Q: What does r²SCAN give for Cs2Al2As2S (space group C2/m)?
A: The D_calc is 4.019 g/cc, the average nearest-neighbor distance is 2.674 Å, the a-axis length is 13.28 Å, the lattice constant b is 4.084 Å, the c is 8.858 Å and the interaxial angle β in the conventional cell is 120.4 deg.

Task: estimate the r²SCAN result for Be₂Zn₂STe₃ (space group Pm, #6).
Answer: D_calc 5.031 g/cc, average nearest-neighbor distance 2.336 Å, a-axis length 6.972 Å, lattice constant b 4.045 Å, c 6.995 Å and interaxial angle β in the conventional cell 109.4 deg

Task: estimate the r²SCAN result for BaCu2InS4 (space group I-42m).
Answer: D_calc 4.726 g/cc, average nearest-neighbor distance 2.501 Å, a-axis length 6.541 Å, c 8.337 Å and ⟨d⟩ from the In site to its 4 NNs 2.481 Å

Task: estimate the r²SCAN result for W2IrRh5 (space group Amm2).
Answer: D_calc 15.81 g/cc, average nearest-neighbor distance 2.683 Å, a-axis length 4.352 Å, lattice constant b 5.466 Å, c 9.489 Å and average distance between Ir and its 12 nearest neighbours 2.713 Å

Q: What does r2SCAN+D3(BJ) give for ZrPtS₂Se₂ (space group P3̄m1, #164)?
A: The D_calc is 6.301 g/cc, the average nearest-neighbor distance is 2.535 Å, the a-axis length is 3.684 Å, the c is 11.40 Å and the ⟨d⟩ from the Zr site to its 6 NNs is 2.567 Å.

Task: estimate the GGA-PBEsol result for Li₂Ga₂SSe₃ (space group C2, #5).
Answer: D_calc 3.962 g/cc, average nearest-neighbor distance 2.365 Å, a-axis length 12.02 Å, lattice constant b 5.809 Å, c 5.731 Å and interaxial angle β in the conventional cell 117.8 deg

Q: What does r²SCAN give for Nb₄Au (space group I4/m, #87)?
A: The D_calc is 10.54 g/cc, the average nearest-neighbor distance is 2.840 Å, the a-axis length is 7.186 Å, the c is 3.469 Å and the average distance between Nb and its 14 nearest neighbours is 3.045 Å.

Task: estimate the r²SCAN result for LaPd₂Al (space group R3̄m, #166).
Answer: D_calc 7.520 g/cc, average nearest-neighbor distance 2.736 Å, a-axis length 4.385 Å, c 15.07 Å and ⟨d⟩ from the Al site to its 6 NNs 2.606 Å

Task: estimate the r²SCAN result for BaMoPO6 (space group P312) (remark: not the ground state).
Answer: D_calc 4.860 g/cc, average nearest-neighbor distance 1.856 Å, a-axis length 5.005 Å, c 5.673 Å and ⟨d⟩ from the P site to its 6 NNs 1.720 Å

Q: What does r²SCAN give for Cr₂Fe₃CoGa₂C₂ (space group Fmmm, #69)?
A: The D_calc is 7.276 g/cc, the average nearest-neighbor distance is 2.060 Å, the a-axis length is 7.559 Å, the lattice constant b is 7.597 Å, the c is 7.853 Å and the average distance between Co and its 2 nearest neighbours is 1.871 Å.

Task: estimate the r2SCAN+rVV10 result for HfW4S10 (space group C2/m).
Answer: D_calc 7.124 g/cc, average nearest-neighbor distance 2.430 Å, a-axis length 20.90 Å, lattice constant b 3.295 Å, c 8.476 Å and interaxial angle β in the conventional cell 99.57 deg

Task: estimate the r²SCAN result for Pt₂Zn₂Si (space group P3̄m1, #164).
Answer: D_calc 11.70 g/cc, average nearest-neighbor distance 2.512 Å, a-axis length 4.046 Å, c 5.500 Å and ⟨d⟩ from the Si site to its 6 NNs 2.475 Å

Task: estimate the GGA-PBEsol result for BaY (space group P3̄m1, #164).
Answer: D_calc 4.699 g/cc, average nearest-neighbor distance 3.632 Å, a-axis length 3.837 Å, c 12.54 Å and ⟨d⟩ from the Y site to its 12 NNs 3.735 Å

Task: estimate the GGA-PBEsol result for CaAgPO4 (space group I-4).
Answer: D_calc 3.538 g/cc, average nearest-neighbor distance 1.761 Å, a-axis length 5.406 Å, c 7.801 Å and ⟨d⟩ from the P site to its 4 NNs 1.553 Å

Task: estimate the r²SCAN result for Al₅N₂As₂Sb (space group R3m, #160).
Answer: D_calc 3.916 g/cc, average nearest-neighbor distance 2.171 Å, a-axis length 3.696 Å and mean radius of the first coordination shell around the aluminum site 2.290 Å

Q: What does r²SCAN give for WNb₂ (space group P1̄, #2)?
A: The D_calc is 11.93 g/cc, the average nearest-neighbor distance is 2.770 Å, the a-axis length is 2.809 Å, the lattice constant b is 5.405 Å, the c is 7.073 Å and the ⟨d⟩ from the Nb site to its 8 NNs is 2.819 Å.

Q: What does r²SCAN give for RuPdZn₂ (space group P4/mmm, #123)?
A: The D_calc is 10.34 g/cc, the average nearest-neighbor distance is 2.604 Å, the a-axis length is 4.248 Å, the c is 3.012 Å and the ⟨d⟩ from the Ru site to its 8 NNs is 2.604 Å.

Q: What does r²SCAN give for La₃Y₂Ta₂O₁₂ (space group Cm, #8)?
A: The D_calc is 6.840 g/cc, the average nearest-neighbor distance is 2.167 Å, the a-axis length is 12.67 Å, the lattice constant b is 6.033 Å, the c is 7.633 Å and the interaxial angle β in the conventional cell is 107.1 deg.

Task: estimate the r²SCAN result for CsMgH₂F (space group P4/mmm, #123).
Answer: D_calc 3.913 g/cc, average nearest-neighbor distance 2.283 Å, a-axis length 4.253 Å, c 4.181 Å and ⟨d⟩ from the Mg site to its 6 NNs 2.115 Å

Task: estimate the HSE result for ordered Mg₀.₇₅Zn₀.₂₅Te (space group P4̄3m, #215).
Answer: D_calc 4.136 g/cc, average nearest-neighbor distance 2.726 Å, a-axis length 6.386 Å and ⟨d⟩ from the Zn site to its 4 NNs 2.687 Å

Task: estimate the HSE result for RbZn₄P₂As (space group P4/mmm, #123).
Answer: D_calc 4.602 g/cc, average nearest-neighbor distance 2.602 Å, a-axis length 4.110 Å, c 10.33 Å and ⟨d⟩ from the Zn site to its 4 NNs 2.532 Å

Q: What does r²SCAN give for TaRuIrAl (space group Pmmm, #47)?
A: The D_calc is 14.02 g/cc, the average nearest-neighbor distance is 2.676 Å, the a-axis length is 3.373 Å, the lattice constant b is 4.154 Å, the c is 4.238 Å and the ⟨d⟩ from the Al site to its 12 NNs is 2.784 Å.

Task: estimate the r²SCAN result for Cs2NaGaBr6 (space group Fm-3m).
Answer: D_calc 4.231 g/cc, average nearest-neighbor distance 2.856 Å, a-axis length 10.96 Å and ⟨d⟩ from the Ga site to its 6 NNs 2.554 Å

Q: What does GGA-PBEsol give for NaF2 (space group C2/m)?
A: The D_calc is 2.638 g/cc, the average nearest-neighbor distance is 2.004 Å, the a-axis length is 5.979 Å, the lattice constant b is 4.290 Å, the c is 5.989 Å and the interaxial angle β in the conventional cell is 91.21 deg.

Task: estimate the r²SCAN result for YSbO₄ (space group P2₁/c, #14).
Answer: D_calc 5.837 g/cc, average nearest-neighbor distance 2.009 Å, a-axis length 5.832 Å, lattice constant b 4.932 Å, c 5.726 Å and interaxial angle β in the conventional cell 108.4 deg

Experiment gives La2TiO5 (Pnma) a density of 5500 kg/m³.
Task: estimate the r²SCAN result for La₂TiO₅ (space group Cmcm, #63).
Answer: D_calc 5.109 g/cc, average nearest-neighbor distance 2.065 Å, a-axis length 4.140 Å, lattice constant b 11.86 Å, c 10.74 Å and ⟨d⟩ from the La site to its 6 NNs 2.410 Å

Task: estimate the r²SCAN result for CuGeNO (space group Pmmn).
Answer: D_calc 6.695 g/cc, average nearest-neighbor distance 1.962 Å, a-axis length 2.946 Å, lattice constant b 3.797 Å, c 7.369 Å and ⟨d⟩ from the Cu site to its 6 NNs 2.500 Å

Task: estimate the r²SCAN result for ZnGeAsSb (space group Cc, #9).
Answer: D_calc 5.479 g/cc, average nearest-neighbor distance 2.498 Å, a-axis length 8.347 Å, lattice constant b 8.348 Å, c 7.130 Å and interaxial angle β in the conventional cell 125.2 deg

Q: What does HSE give for FrBaF₃ (space group R3c, #161)?
A: The D_calc is 5.376 g/cc, the average nearest-neighbor distance is 2.676 Å, the a-axis length is 7.166 Å, the c is 17.39 Å and the average distance between Ba and its 6 nearest neighbours is 2.581 Å.

Q: What does r²SCAN give for LiAgS (space group F4̄3m, #216)?
A: The D_calc is 4.584 g/cc, the average nearest-neighbor distance is 2.585 Å, the a-axis length is 5.970 Å and the ⟨d⟩ from the S site to its 8 NNs is 2.585 Å.

Task: estimate the r²SCAN result for Sn₃S₂Se (space group P4/mmm, #123).
Answer: D_calc 5.439 g/cc, average nearest-neighbor distance 2.911 Å, a-axis length 4.158 Å, c 17.63 Å and ⟨d⟩ from the Sn site to its 6 NNs 2.940 Å

Task: estimate the r²SCAN result for Ca₂AlGaTa₂O₁₀ (space group C2, #5).
Answer: D_calc 5.677 g/cc, average nearest-neighbor distance 1.901 Å, a-axis length 6.739 Å, lattice constant b 9.000 Å, c 7.395 Å and interaxial angle β in the conventional cell 114.3 deg